Task: estimate the DFT (PBE) result for Ga<sub>3</sub>AlN<sub>2</sub>P<sub>2</sub> (P3m1).
Answer: ΔH<sub>f</sub> -0.33 eV atom⁻¹

Q: What does DFT (PBEsol) give for Na<sub>2</sub>InCl<sub>3</sub> (P-3m1)?
A: The ΔH<sub>f</sub> is -1.48 eV atom⁻¹.

Q: What does rev-vdW-DF2 give for GeSc<sub>2</sub>Te<sub>4</sub> (I-4m2) (remark: doubtful: it includes the strain energy of another functional's geometry)?
A: The ΔH<sub>f</sub> is -0.83 eV atom⁻¹.

Task: estimate the DFT (PBE) result for SrCaCd<sub>2</sub>O<sub>4</sub> (P4/mmm).
Answer: ΔH<sub>f</sub> -1.70 eV atom⁻¹

Q: What does DFT (PBE) give for Ga<sub>6</sub>P<sub>4</sub>SbAs (Cm) (remark: doubtful: it includes the strain energy of another functional's geometry)?
A: The ΔH<sub>f</sub> is -0.33 eV atom⁻¹.

Task: estimate the DFT (PBEsol) result for GaAl<sub>4</sub>P<sub>5</sub> (Imm2).
Answer: ΔH<sub>f</sub> -0.54 eV atom⁻¹

Q: What does PBE+D3(BJ) give for In<sub>2</sub>SeS (P-6m2)?
A: The ΔH<sub>f</sub> is -0.52 eV atom⁻¹.

Q: What does PET-MAD-S 1.6+D3(BJ) (machine-learned potential) give for AlBNP (P3m1)?
A: The ΔH<sub>f</sub> is -0.88 eV atom⁻¹.